| compound | system | theory | remark | core-level P 2p3/2 binding-energy shift (relative to P bonded to 3 O and C in gaseous BuPO3H2) [eV] |
|---|---|---|---|---|
| hydroxylated anatase TiO2(001) surface (4.7 terminal OH/nm²) | P atom (bonded to 3 O and C) of intact adsorbed BuPO3H2, coverage 0.78 per nm² | PBEsol ΔSCF on r2SCAN+rVV10 geometries | not checked against measurements; the real surface's full reconstruction is left out | -0.19 |